{"compound": "BGa2N2P", "space_group": "Imm2, orthorhombic", "system": "(1 0 0) facet, 4.8 Å thick film", "method": "HSE06", "surface energy [J/m2]": 1.34}
{"compound": "Ga5Ti2", "space_group": "P4/mbm, tetragonal", "system": "neutral Ti-on-Ga antisite (TiGa) (site 1 of 2), in the gallium-rich limit, using a cell of 42 atoms", "method": "r²SCAN+SOC", "formation energy [eV]": 2.50}